formula; space group; system; functional; result
Al₂Ta₃Ti₃C₄; P3̄m1; (0001) plane strained biaxially by +2.4%; DFT-PBE; "length of lattice vector a 3.171 angstrom; c 18.65 angstrom; density 8.060 g/cc; average nearest-neighbor distance 2.289 angstrom; shortest Ta–X distance (X in the first shell) 2.191 angstrom; largest Ta–ligand distance in the first coordination shell 2.253 angstrom"
Ga3AlN4; Pm; -1.5% biaxial strain in the (001) plane; DFT-PBEsol; "length of lattice vector a 5.066 angstrom; cell length b 3.118 angstrom; c 5.534 angstrom; density 5.551 g/cc; average nearest-neighbor distance 1.907 angstrom; shortest Ga–X distance (X in the first shell) 1.924 angstrom"